Computed values

## SiSn (Pmma), +1.5% biaxial strain in the (001) plane
GFN1-xTB (tight binding) results
average volume per atom: 27.2 Å^3/atom

## Mg3SSeTe (P3m1)
PBEsol results
enthalpy of formation: -1.11 eV/atom